Simulation summary

Calculations on a Mg monomer on bare InP(110) with r2SCAN+rVV10 (remark: the adatom is metastable, as it's lower once it enters or rearranges the surface) yield a distance to the nearest P atom (at its lowest site) of 2.67 Å, a height above the clean surface's outermost atom (at its lowest site) of 0.67 Å, a Bader charge (at its lowest site) of 1.42 e and a magnitude of its Hirshfeld spin moment (at its lowest site) of 0.00 μB.